Calculated properties

| formula | space group | system | functional | remark | result |
|---|---|---|---|---|---|
| TaLiTeO6 | R3 | - | r2SCAN meta-GGA | - | shear modulus 109 GPa; Young's modulus 253 GPa |
| Ba2AgInO4 | P4/mmm | - | r2SCAN meta-GGA | - | density 6.27 g/cm³; energy above competing phases 14 meV/atom; cohesive energy 4.64 eV/atom |
| CuTaTi | P4/nmm | (1 0 3) facet | r2SCAN meta-GGA | - | surface energy 2.2 J/m2 |
| Ag3Sb | Pmmn | (1 0 0) facet | r2SCAN meta-GGA | - | surface energy 0.6 J/m2 |
| Cu16Zn8Ge8OS31 | Cm | (021) surface | r2SCAN meta-GGA | may be polar | surface energy 0.6 J/m2 |
| cubic LaAlO3 | Pm-3m | - | G0W0 from r2SCAN, before the exciton | - | computed band gap by G0W0, before the exciton 5.32 eV |
| BiTiNbO6 | P1 | - | r2SCAN meta-GGA | - | shear modulus 60 GPa; Young's modulus 154 GPa |
| rock-salt zirconium monocarbide | - | (1 0 0) facet | r2SCAN meta-GGA | - | adsorption energy of H by r2SCAN -0.62 eV |